- Si2N2O in the amorphous state, reaction Si-O + CH3OH → Si-OCH3 + H-O of one molecule with one Si-O bond, mean over 3 typical bonds: r2SCAN+rVV10 (remark: this method missed its lab check on reaction energies; a learned potential made the glass; at some sites the attacked bond doesn't fully break) reaction energy (from the free gas and the empty glass, negative if favourable) 2.22 eV
- clean AlN(10-10), C atom (bonded to H and 2 C; one of 3 alike) of adsorbed RuCp2 (with a ligand detached from its metal), coverage 1.08 per nm²: HSE06 ΔSCF on r2SCAN+rVV10 geometries (remark: not checked against measurements; partly dissociated, with a bond stretched by over 18%) core-level C 1s binding-energy shift (relative to C bonded to H, 2 C and Ru in gaseous RuCp2) -0.48 eV
- Ni-site Na in amorphous Ni55W45, mean over sites: PBEsol on r2SCAN geometries (remark: not checked against measurements; a learned potential made the glass) substitution energy (against bulk Na and bulk Ni) 3.49 eV
- short-circuited Mo(110)/ZrO2(001)/Mo(110) capacitor with a polar Pca2_1 film, 8 cation planes thick, bcc Mo strained to fit the film, abrupt single-domain model, polarization counted from cubic fluorite, with 1/2 O removed and 1/2 F added for each outermost cation at its top interface, polarized toward the top interface, planes counted from the interface that the polarization points away from: r2SCAN+rVV10 (remark: not checked against measurements) mean cation Bader charge in cation plane 1 2.46 e, mean cation Bader charge in cation plane 2 2.68 e, mean cation Bader charge in cation plane 3 2.68 e, mean cation Bader charge in cation plane 4 2.68 e, mean cation Bader charge in cation plane 5 2.68 e, mean cation Bader charge in cation plane 6 2.68 e
- first intermediate in the aqueous oxidation of the Si-H bond of Si(SiH3)(SnH3)(OH)-H (a cluster model of SiGeSn) by peracetic acid, 3 further explicit waters, etchant at 1 mol/L, multistep oxidation; at this point: adduct: B3LYP-D4/C-PCM Si-H distance (bond to the leaving group) 1.483 Å
- La2O3(0001) (hexagonal phase, clean surface), O atom (in OH; bonded to H, and to 2 La of the surface; accepting an H bond from O) of reacted H2O2 (split into 2 × OH (on La)), coverage 0.83 per nm²: r2SCAN ΔSCF on r2SCAN+rVV10 geometries (remark: its lab check passed, but had no case like this; other products may be lower; a little less sure, as it converged slowly) core-level O 1s binding energy (from the vacuum level of the adsorbate-free surface, calibrated to one measured line) 535.15 eV
- Ta2Si [I4/mcm], free-standing 1.6 nm thick (110) film, 15 atomic layers, both faces Ta-terminated and cut 0.75 Å above the next Si layer, 300 K, current along [1-1-1]: PBEsol on rescaled r2SCAN geometries (remark: not checked against measurements) ballistic conductance per width 11.0 G₀/nm, ballistic conductance per cross-sectional area 0.536 ×10¹⁵ S/m², ratio to the bulk's ballistic conductance per area 1.21, ratio to the bulk's conductivity (at the same constant relaxation time) 0.989
- HfO2 [Pca21], Si on Hf's site next to a vacancy of O, charge 0, at a 3-fold site of O, C1 symmetry, atom: the defect's Si, with 3 O as neighbours: RPBE at r2SCAN's lattice single-atom (Einstein) wavenumber (stiffest axis, with all other atoms held) 432 cm-1